When the (010) surface of Ca2Pt2Cd in Immm (8.7 Å film) is calculated with r²SCAN, the computed band-gap energy is 0.00 eV.
We ran r²SCAN on a zirconium substitutional on scandium in CuNiScMg in F-43m (1 of 8 replaced) and found that its a-axis length is 6.262 Å, its average of the 8 shortest interatomic distances from the doping site is 2.694 Å and its change in average atomic volume is 0.133 %.
We ran GAM on the neutral tin vacancy in SnZr2 in I4/mmm (simulation box of 27 atoms) (remark: doubtful: the average over energy may be far from the value at the Fermi level itself, and can even change the other way) and found that its density of states within about 0.4 eV of the Fermi energy is 0.829 states/eV per atom.
When a film, in (100) orientation, of GaAu5Ba2 (approximately 10 Å thick, indexed in the ordered unit cell, with Cu on the outermost Au sites) is calculated with r²SCAN, the vacuum work function is 3.49 eV.
We ran r²SCAN on an indium substitutional on germanium (site 1 of 3) in ordered Sn0.1875Ge0.1875Si0.625 in Cm (1 of 6 replaced) and found that its energy of substitution is 0.75 eV.
We ran PET-OMat-S (machine-learned potential) on CaAuGa in Imm2 (remark: without LO-TO splitting) and found that its highest phonon wavenumber at q = 0 (without LO–TO splitting) is 192 1/cm.
We ran r²SCAN on a (110)-oriented surface of GaCaI3 in C2/m (film thickness 6.5 Å) and found that its ionization potential (IP) is 6.22 eV.
We ran rev-vdW-DF2 on a sheet of Pt2SSe2Te in P21 (4 layers) (remark: doubtful) and found that its ionization potential (IP) is 5.69 eV.
When a (110)-oriented surface of RhVSb in F-43m (film thickness 6.4 Å) is calculated with GGA-PBEsol, the density of states within about 0.2 eV of the Fermi energy is 0.778 states/eV per atom, the spin polarisation near the Fermi level is 67.83 % and the maximum site-projected spin moment is 1.455 Bohr magnetons.
When a neutral Pt vacancy (8-fold site) in Mg5Pt3 in P-1 (32-atom cell, Pt-rich) is calculated with GGA-PBEsol, the E_f is 1.63 eV.
When Au3TlO6 in C2/m is calculated with r²SCAN+rVV10, the volume is 14.1 A^3/atom.
We ran r²SCAN on a neutral O vacancy (site 4 of 4) in SnGe3O8 in P2/m (48-atom cell) and found that its computed largest E_g near the Fermi energy is 1.533 eV and its computed E_gap (HOMO-LUMO) is 1.533 eV.
When Sn4AuPd in P4/mmm is calculated with GGA-PBEsol, the compression modulus is 86 GPa.
When K2Au4AsPSe8 in P222 is calculated with SevenNet-l3i5 (machine-learned potential) (remark: doubtful: it relaxed to a cell whose proportions differ from the given one's by over 8%), the E_form is -0.34 eV per atom.
We ran r²SCAN+D3(BJ) on a (100)-oriented surface of SnAg2BeS4 in I-4 (film thickness 14.1 Å) and found that its electron affinity is 3.79 eV.
We ran r²SCAN on the (0001) surface of Pu2TaRh9 in P-3m1 (13.6 Å film) and found that its mean nearest-neighbour distance is 2.715 Å, its extent of the slab's atomic coordinates along the surface normal is 11.62 Å and its min. internuclear distance is 2.657 Å.
When a magnesium substitutional on indium (site 3 of 3) in In5Ag in P4/mmm (1 of 20 replaced) is calculated with r²SCAN+SOC (remark: doubtful: it includes the strain energy of another functional's geometry), the energy of substitution is -0.42 eV.
We ran GGA-PBEsol on a (100)-oriented surface of MoNb8 in I4/mmm (film thickness 9.8 Å) and found that its specific surface energy is 2.66 J/m².
We ran GGA-PBEsol on BaAu2SiSe4 in I222 and found that its compression modulus is 33 GPa.
We ran r²SCAN+D3(BJ) on 6R-TaSe2 in R3m and found that its a-axis length is 3.465 Å and its c is 37.87 Å. Experiment gives it a = 3.46 Å (6R).
When the (110) surface of VRh in P4/mmm (15.3 Å film) is calculated with HSE, the computed band-gap energy is 0.00 eV.
We ran DFT-LDA on a (110)-oriented surface of Zr3S in I-4 (film thickness 15.2 Å) and found that its computed band-gap energy is 0.00 eV.
We ran GGA-PBEsol on a (010)-oriented surface of SnPb4Se4Te in Cm (film thickness 6.5 Å) and found that its specific surface energy is 0.49 J/m².
When a zirconium substitutional on bismuth (site 3 of 3) in InBi3Te6 in Cm (1 of 9 replaced) is calculated with r²SCAN+D3(BJ), the maximum site-projected spin moment is 0.084 Bohr magnetons.